Computed values

| formula | symmetry | method | result |
|---|---|---|---|
| TlAg₂InTe₄ | #82 | r²SCAN+rVV10 | shortest Ag–Te bond length 2.77 Å; shortest In–Te bond length 2.81 Å; shortest Tl–Te bond length 2.88 Å |
| Mg₃Pt₃CuZn₂ | #189 | r2SCAN | volume 14.8 Å3/atom |
| SrCu₃Sb₂ | #12 | r2SCAN | strontium electric field gradient (Vzz) -0.53 ×10²¹ V/m²; EFG asymmetry parameter η at the Sr site 0.83; magnitude of e²qQ/h at the Sr site 3.94 MHz; highest-frequency Sr NQR line 0.618 MHz |
| Y₂SnS | #160 | r2SCAN | DOS at EF with SOC 0.55 per eV per atom |
| Mg₆SnBi₂ | #71 | r²SCAN+rVV10 | volume 27.7 Å3/atom |
| BaSbO₂Cl | #63 | HSE06 | computed VBM–CBM gap 3.98 eV |
| TiGeO4 | I-4m2 | r²SCAN shifted to the HSE06 gap | RI at 589 nm (polarization ⊥ c) 2.12; refractive index along the c axis at 589 nm 2.18 |
| Cs₃SrCd₂Cl₉ | #164 | r²SCAN+rVV10 | energy separation between the two highest valence bands 0.00 eV |